Computed values

According to DFT (PBEsol), ordered Mg0.5Zn0.5PbAs2 in I-4, no. 82 (constrained to the MgZnSn2As4 lattice) (remark: without LO-TO splitting) has a highest phonon wavenumber at q = 0 (without LO–TO splitting) of 324 cm^-1. At the HSE06 hybrid DFT level, Pt1 Ru1 Zn1 Zr1 in F-43m, no. 216 shows a lowest zone-center optical phonon frequency (negative if imaginary) of 162.0 cm^-1. At the r2SCAN meta-GGA level, F6 Ir1 Na1 Tl2 in Fm-3m, no. 225 (remark: doubtful) shows a directionally averaged hole effective mass (harmonic mean) of 7.111 m_0. According to vdW-DF-cx+U+SOC, Ir1 Pr1 Pt1 in Imma, no. 74 has a magnetic moment per atom of 0.67 μB/atom. According to DFT-LDA, Se5 Ti4 in I4/m, no. 87 has a calculated E_g of 0.00 eV. At the rev-vdW-DF2 level, Be1 Cd2 Hg1 S4 in R3m, no. 160 shows a calculated E_g of 0.85 eV. According to HSE06 hybrid DFT, NaLiMgCl4 in P2/m has a calculated E_g of 6.90 eV. According to r2SCAN meta-GGA, Ti2Ru3In in P4/mmm has an electronic density of states near the Fermi level (within about 0.2 eV) of 0.465 states/eV per atom, an isotropically averaged Drude plasma energy of 4.442 eV, an intraband plasma frequency ω_p (E ∥ ab) of 4.566 eV, an intraband plasma frequency ω_p (E ∥ c) of 4.183 eV, a direction-averaged ρλ of 14.04 10⁻¹⁶ Ω m² and a resistivity–mean free path product in the basal plane of 15.04 10⁻¹⁶ Ω m².